Simulation summary

- near-interface oxygen vacancy in a-Al2O3/a-SiO2, at a depth of 2.1 Å in amorphous Al2O3 from interface 1, 3-fold coordinated by Al: HISS (remark: one site in one model; a metastable level in HSE06; an unsure charge correction; a lower structure may be missing; the same calculation in HSE06 missed its lab check) transition level above valence band of amorphous Al2O3 (+2/+1) 5.13 eV
- an As vacancy near the interface of Al2O3 on cation-terminated In0.5Ga0.5As(001), 7.9 Å into the In0.5Ga0.5As from interface 2, the lower cation-terminated (001) face of In0.5Ga0.5As against Al2O3, at a site bonded to 2 Ga + 2 In: HSE06 (remark: one site in one model; one charge is only metastable; this method missed its lab check) transition level above valence band of amorphous Al2O3 (+1/-1) 2.59 eV, transition level below conduction band of amorphous Al2O3 (+1/-1) 2.85 eV, transition level above valence band of In0.5Ga0.5As (0/-1) 0.65 eV, transition level below conduction band of In0.5Ga0.5As (0/-1) -0.13 eV, transition level above valence band of amorphous Al2O3 (0/-1) 2.53 eV, transition level below conduction band of amorphous Al2O3 (0/-1) 2.91 eV
- an O vacancy near the interface of amorphous Al2O3 on amorphous InGaZn4O7, 4.1 Å into the amorphous Al2O3 from interface 1, at a site bonded to 3 Al: HSE06 (remark: one site in one model; one charge is only metastable; the defect moves or rebonds away from this site; not converged with the cell's size; a lower structure may be missing; this method missed its lab check) transition level above valence band of amorphous Al2O3 (+2/0) 3.89 eV, transition level below conduction band of amorphous Al2O3 (+2/0) 1.55 eV
- interstitial H atom in the vicinity of the a-Al2O3/a-InGaZnO4 interface, distance to interface 2 = 5.2 Å, in a-Al2O3, CN(O) = 1 at q = +1, CN(Al) = 1 at q = -1: HSE06 (remark: one site in one model; one charge is only metastable; this method missed its lab check) transition level above valence band of amorphous Al2O3 (+1/-1) 3.43 eV, transition level below conduction band of amorphous Al2O3 (+1/-1) 2.01 eV
- near-interface oxygen vacancy in a-Al2O3/a-InGa3Zn2O8, distance to interface 1 = 1.9 Å, in a-Al2O3, nearest neighbors 2 × Al, 1 × Ga: HSE06 (remark: one site in one model; one charge is only metastable; a nearby site is lower; a lower state of another sort isn't counted; a lower structure may be missing; this method missed its lab check) transition level above valence band of amorphous Al2O3 (+2/0) 2.95 eV, transition level below conduction band of amorphous Al2O3 (+2/0) 2.49 eV
- V_N near the Al2O3/Al0.25Ga0.75N(0001) interface, 1.5 Å from interface 1 toward the Al0.25Ga0.75N bulk, Ga-polar Al0.25Ga0.75N(0001) in contact with Al2O3, site with 1 Al, 3 Ga nearest neighbours: HSE06 (remark: one site in one model; one charge is only metastable; the defect moves or rebonds away from this site; this method missed its lab check) transition level above valence band of amorphous Al2O3 (+1/-1) 3.97 eV, transition level below conduction band of amorphous Al2O3 (+1/-1) 1.47 eV
- an O vacancy near the interface of amorphous HfO2 on amorphous Al2O3, 0.5 Å into the amorphous HfO2 from interface 2, at a site bonded to 1 Al + 3 Hf: HSE06 (remark: one site in one model; a metastable level; this method missed its lab check) transition level above valence band of amorphous Al2O3 (0/-1) 4.58 eV, transition level below conduction band of amorphous Al2O3 (0/-1) 0.86 eV
- near-interfacial H_i defect in the Al2O3-on-4H-SiC(0001) structure, 4.8 Å into the 4H-SiC from interface 2, the C face, (000-1), of 4H-SiC against Al2O3, bonded to 1 C + 1 Si at charge +1, bonded to 3 Si at charge -1: HSE06 (remark: one site in one model; a metastable level; this method missed its lab check) transition level above valence band of amorphous Al2O3 (0/-1) 3.74 eV, transition level below conduction band of amorphous Al2O3 (0/-1) 1.70 eV
- S vacancy near the interface of an amorphous Al2O3 layer on a MoS2 monolayer, monolayer MoS2 side of interface 2, 1.5 Å in, site with 3 Mo neighbours: HSE06+D3(BJ) (remark: one site in one model; a nearby site is lower; a lower state of another sort isn't counted; a broken-symmetry spin state; this method missed its lab check) transition level above valence band of amorphous Al2O3 (-1/-2) 3.23 eV, transition level below conduction band of amorphous Al2O3 (-1/-2) 2.21 eV
- near-interface O vacancy in Al2O3/Si(001), within the amorphous Al2O3 layer, 5.4 Å from its boundary with the upper (001) face of Si (interface 1), bonded neighbors of the site: 4 Al: HSE06 (remark: one site in one model; one charge is only metastable; not converged with the cell's size; a lower structure may be missing; this method missed its lab check) transition level above valence band of amorphous Al2O3 (+2/0) 4.23 eV, transition level below conduction band of amorphous Al2O3 (+2/0) 1.20 eV
- near-interface indium dangling bond (backed by two phosphorus atoms and one oxygen atom) in a stack of Al2O3 on indium-terminated InP(001), InP side of interface 2 with Al2O3 (lower InP(001) face, cation-terminated), distance 0.3 Å: HSE06 (remark: one site in one model; one charge is only metastable; the defect moves or rebonds away from this site; this method failed its lab check on Si and SiC) transition level above valence band of amorphous Al2O3 (+1/-1) 2.91 eV, transition level below conduction band of amorphous Al2O3 (+1/-1) 2.53 eV
- near-interface oxygen vacancy in a-Al2O3/a-In3GaZn2O8, at a depth of 4.2 Å in amorphous Al2O3 from interface 1, 3-fold coordinated by Al: HSE06 (remark: one site in one model; one charge is only metastable; not converged with the cell's size; a lower structure may be missing; this method missed its lab check) transition level above valence band of amorphous Al2O3 (+2/0) 3.87 eV, transition level below conduction band of amorphous Al2O3 (+2/0) 1.57 eV
- a Ga vacancy near the interface of Al2O3 on GaN(0001), 6.1 Å into the GaN from interface 1, the Ga face, (0001), of GaN against Al2O3, at a site bonded to 4 N: HSE06 (remark: one site in one model; the defect moves or rebonds away from this site; this method missed its lab check) transition level above valence band of amorphous Al2O3 (+3/0) 1.24 eV, transition level below conduction band of amorphous Al2O3 (+3/0) 4.20 eV